First-principles data

r2SCAN+rVV10 run on Ba2YAlS5 [Cmc2_1, orthorhombic], temperature: 600 K finished: median speed (heat carriers along the worst direction) = 2.0 km/s, median lifetime (heat carriers along the worst direction) = 13 ps
r2SCAN+rVV10 run on Sr2AlSbTe5 [Cmc2_1, orthorhombic], temperature: 300 K finished: median speed (heat carriers along the worst direction) = 1.1 km/s, median lifetime (heat carriers along the worst direction) = 12 ps
r2SCAN+rVV10 run on W3MoS8 [P-6m2, hexagonal], temperature: 300 K finished: median speed (heat carriers along the best direction) = 2.7 km/s, median lifetime (heat carriers along the best direction) = 81 ps
r2SCAN+rVV10 run on Sc2CF2 [P-3m1, trigonal], temperature: 300 K finished: median speed (heat carriers along the best direction) = 3.5 km/s, median lifetime (heat carriers along the best direction) = 2.8 ps
r2SCAN run on KCuO2 [Cmcm], at 600 K finished: median speed (heat carriers along the worst direction) = 1.4 km/s, median lifetime (heat carriers along the worst direction) = 4.2 ps
r2SCAN+rVV10 run on ScPSe4 [C2/m, monoclinic], temperature: 600 K finished: median speed (heat carriers along the best direction) = 1.3 km/s, median lifetime (heat carriers along the best direction) = 4.1 ps
r2SCAN+rVV10 run on W3MoSe2S6 [P3m1, trigonal], temperature: 300 K finished: median speed (heat carriers along the worst direction) = 1.4 km/s, median lifetime (heat carriers along the worst direction) = 180 ps
r2SCAN+rVV10 run on CoFeS2 [Aem2, orthorhombic], temperature: 600 K finished: median speed (heat carriers along the worst direction) = 1.3 km/s, median lifetime (heat carriers along the worst direction) = 19 ps